Relaxed structures from a DFT study of a free-standing (210) film of 3 cation layers cut from antipolar orthorhombic (Pbca) Hf0.5Zr0.5O2; indexed on a 10.0 × 5.2 × 5.1 Å cell, Hf and Zr in alternate planes, bare

They can include metastable forms, forms that only their symmetry keeps from distorting, and reference structures, such as a clean host or a free molecule. Many lattices were held, and may come from another functional. Learned potentials proposed many of the starting structures, and made any amorphous part.

A film (6 Hf, 24 O and 6 Zr atoms), relaxed in r2SCAN+rVV10:
36
Lattice="5.0634 0 0 0 14.4991 0 0 0 19.2" pbc="T T F"
O 3.231 5.577 7.01
O 3.945 2.312 7.09
O 5.055 13.474 7.273
O 0.609 7.823 7.545
O 0.624 10.721 7.544
O 3.158 9.316 7.62
O 2.711 12.905 7.599
Zr 3.704 0.423 7.679
Zr 3.852 7.225 7.876
Hf 3.836 11.249 7.961
Hf 3.789 4.01 8.121
O 1.851 0.799 8.433
Hf 1.344 9.261 8.672
Zr 1.168 13.176 8.846
O 4.825 5.676 9.084
O 4.526 0.226 9.558
O 4.855 3.015 9.584
O 2.414 3.812 9.566
O 2.595 7.491 9.575
O 2.408 10.976 9.646
O 4.776 11.944 9.64
O 4.827 9.209 10.056
Hf 1.184 1.663 10.222
Zr 1.336 5.605 10.552
O 1.853 14.095 10.638
Zr 3.776 10.925 11.144
Hf 3.863 7.684 11.229
Zr 3.881 3.558 11.299
Hf 3.69 0.011 11.397
O 3.199 5.609 11.507
O 2.663 1.896 11.55
O 0.621 7.1 11.596
O 5.029 1.479 11.816
O 0.619 4.223 11.763
O 3.869 12.655 12.127
O 3.282 9.287 12.19
